DFT results

With DFT (PBEsol), we obtain for Cs2CaMn2Te4 (C2/m) (remark: not the ground state) a net magnetic moment of 1.11 μB per atom.
With PET-MAD-S 1.6 (machine-learned potential), we obtain for KVN2 (Fd-3m) a formation energy of -0.94 eV per atom.
Calculations on La2Rh4FeAs3 (P-4m2) with PET-OMat-S (machine-learned potential) yield a bulk modulus of 132 GPa.
Calculations on Ca2CuAgCoO2S2 (I-4m2, no. 119) with DFT (PBEsol) yield a calculated band gap of 0.00 eV.